Simulation summary

Na2SrOsO6 (Fm-3m) was studied in r²SCAN, where its mean electron effective mass equals 0.80 electron masses. BaCa2P2 (P-3m1) (uniaxial [11-20] strain of +1.5%) was studied in MS-PBEl, where its computed band gap equals 1.82 eV.